Calculated properties

Crystal & Symmetry & System & Functional & Remark & Result \\
\hline
Mg$_{2}$SnSiO$_{6}$ & R3 & +1.5% biaxial strain in the (0001) plane & DFT (PBE) & - & a 5.162 angstrom; c-axis length 13.67 angstrom; ρ 4.600 g cm⁻³; ⟨d$_{NN}$⟩ 1.911 angstrom; minimum first-shell coordination distance d$_{min}$ of O 1.805 angstrom; longest O–neighbour distance in the first coordination sphere 2.180 angstrom \\
GeSiCSn & P3m1 & - & MS2 & doubtful: it includes the strain energy of another functional's geometry & enthalpy of formation 0.44 eV atom⁻¹ \\
2H-NbS$_{2}$ & - & - & rSCAN & - & average DOS within approximately ±0.2 eV of the Fermi level 0.838 states/eV per atom \\
ordered W$_{0.5}$Mo$_{0.5}$S$_{2}$ & - & sheet, +1.5% uniaxial strain in its plane, at right angles to a shortest lattice vector, other dimensions held & GFN1-xTB (tight binding) & - & calculated electronic band gap 0.00 eV \\
Al$_{5}$NP$_{2}$As$_{2}$ & R3m & - & PET-MAD-S 1.6 (machine-learned potential) & - & G$_{VRH}$ 36.18 GPa; Young's modulus (Voigt–Reuss–Hill average) 95.24 GPa; elastic stiffness coefficient c$_{11}$ 124.9 GPa; elastic stiffness coefficient c$_{12}$ 80.11 GPa; elastic stiffness coefficient c$_{13}$ 43.49 GPa; elastic stiffness coefficient c$_{33}$ 196.4 GPa \\
Pt3NiGeSi3 & Pm & - & RPBE & - & average DOS within approximately ±0.2 eV of the Fermi level 0.295 states/eV per atom \\
GaGeInO$_{4}$ & R3m & - & DFT (PBEsol) & - & ρ 5.849 g cm⁻³; ⟨d$_{NN}$⟩ 2.022 angstrom; a 3.300 angstrom; c-axis length 29.00 angstrom; average Ge-site bond length (4 nearest neighbors) 2.236 angstrom \\
IrCoNiAl$_{3}$ & P4mm & - & PET-OMat-S (machine-learned potential) & without LO-TO splitting & highest phonon wavenumber at q = 0 (without LO–TO splitting) 404 cm-1 \\